Computed values

With r2SCAN+rVV10, we obtain for Mo(C6H6)2 adsorbed on a full inhibitor layer of aniline (bound by aniline → C6H6N* + ½ H2; 4.5 per nm²) on bare TiN(100) surface (1.78 nm² cell) a shortest distance from the molecule's C to an inhibitor's H of 2.65 Å, a height of the precursor's Mo above the undisturbed layer's top heavy atom of 3.8 Å and a net Bader charge of the adsorbed molecule of 0.19 e.

With r2SCAN+rVV10, we obtain for tetrakis(dimethylamido)hafnium adsorbed on a full inhibitor layer of butylamine (bound by BuNH2 → C4H10N* + ½ H2; 6.1 per nm²) on clean (110) surface of tungsten (1.48 nm² cell) a shortest distance from the molecule's C to an inhibitor's H of 2.64 Å, a height of the precursor's Hf above the undisturbed layer's top heavy atom of 4.0 Å and a net Bader charge of the adsorbed molecule of 0.02 e.